Q: What does LDA give for YPt2Al (10-10) (P63/mmc, #194) (11.2 Å slab) (remark: doubtful: it includes the strain energy of another functional's geometry)?
A: The surface formation energy is 2.27 J m-2.

Task: estimate the r2SCAN result for Te-site Se in Hf5Te4 (I4/m, #87) (substitution level 1/12).
Answer: energy of substitution -0.64 eV

Task: estimate the LDA result for ordered Sr0.5Ca0.5S0.5Se0.5 (R3m, #160).
Answer: computed maximum gap around the Fermi energy 2.001 eV and computed HOMO-LUMO gap 2.001 eV

Q: What does HSE06 give for a neutral Ni-on-Al antisite (next to 4 Al, 4 Nb and 4 Ni) in NbMoNi2Al4 (P-4m2) (32-atom cell)?
A: The DOS near E_F (about ±0.4 eV) is 0.564 states/eV per atom.

Q: What does HSE06 give for a thin (001)-oriented layer of VPd (thickness t ≈ 12 Å)?
A: The DOS near E_F (about ±0.2 eV) is 0.997 states/eV per atom.

Q: What does r2SCAN give for YSc5InN7 (R3m, #160)?
A: The lattice parameter a is 3.246 Å and the lattice constant c is 55.27 Å.

Task: estimate the HSE06 result for BeSiAs2 (Pmn21).
Answer: enthalpy of formation -0.25 eV per atom

Q: What does PBEsol give for neutral interstitial H in ordered K1.5Na0.5SO4 (P-3m1, #164) (periodic cell with 28 atoms)?
A: The net spin magnetic moment per cell is 1 μ_B and the largest atomic spin magnetic moment is 0.296 μ_B.